Calculated properties

Crystal & Space group & measured & Functional & Remark & Formation energy [eV/atom] \\
\hline
Au1 In1 Sb2 & #160 & - & PET-MAD-S 1.6 (machine-learned potential) & - & 0.0 \\
C2 Hf1 Si1 & #160 & - & PET-OMat-S (machine-learned potential) & - & 0.0 \\
PdTe2 (palladium ditelluride) & #205 & PdTe2 (P-3m1): formation enthalpy -75.75 kJ/mol (298.15 K, solution calorimetry) & PET-MAD-S 1.6 (machine-learned potential) & doubtful: it includes the strain energy of another functional's geometry & -0.3 \\
B2 In1 P3 & #146 & - & PBEsol & doubtful: it includes the strain energy of another functional's geometry & 0.0 \\
In1 N2 Sc1 & #156 & - & PET-OMat-S (machine-learned potential) & - & -0.8 \\
Pd1 Se1 Te1 & #156 & - & optB88-vdW & - & -0.3 \\
Au1 In1 O2 & #123 & - & MACE-MPA-0 (machine-learned potential) & doubtful: it includes the strain energy of another functional's geometry & -0.3 \\
Ba5V2SbO10 & Cm & - & PBE+U & - & -2.8 \\
InGaSb2 & P3m1 & - & PET-OMAD-S (machine-learned potential) & - & -0.1 \\
Al6 Co1 Rh3 Ru2 & #47 & - & PBEsol & doubtful: it includes the strain energy of another functional's geometry & -0.9 \\
Bi1 Fe2 Sn3 Ti1 & #62 & - & PBE & - & 0.1 \\
Nb1 O8 Ti1 V2 & #65 & - & vdW-DF-cx & doubtful: it includes the strain energy of another functional's geometry & -2.8 \\
In3 La1 & #221 & formation enthalpy -209 kJ/mol, or -0.542 eV/atom (AuCu3 type, 298 K, calorimetry) & r²SCAN & - & -0.6 \\
S1 Se3 Ta2 & #156 & - & r²SCAN & doubtful: it includes the strain energy of another functional's geometry & -1.0 \\
Ga1 In3 S4 & #97 & - & PBEsol & - & -0.4 \\
Br6 Rh1 Ru1 & #162 & - & SevenNet-0 (machine-learned potential) & doubtful: it includes the strain energy of another functional's geometry & -0.5 \\
CsNbO3 (cesium metaniobate) & #221 & - & LDA & - & -2.7 \\
Ag1 Au1 Cu1 Sn1 & #156 & - & PBEsol & - & 0.1 \\
Ga6 S1 Se5 & #8 & - & PBE+D3(BJ) & - & -0.6 \\
CaSc2Si2O8 & P-3c1 & - & PBE & - & -3.1 \\
C6 Si5 Sn1 & #156 & - & optB88-vdW & doubtful: it includes the strain energy of another functional's geometry & 0.0 \\
Hf4 S5 Se2 Te1 & #8 & - & MS2 & doubtful: it includes the strain energy of another functional's geometry & -1.5 \\
PdSe (palladium monoselenide) & #84 & - & PBEsol & - & -0.3 \\
Hg6 S1 Se1 Te6 Zn2 & #160 & - & PBEsol & - & -0.2 \\